Simulation summary

According to DFT-r2SCAN, Al12Si (space group Im-3) has a magnetic moment of 0.0 μB per atom.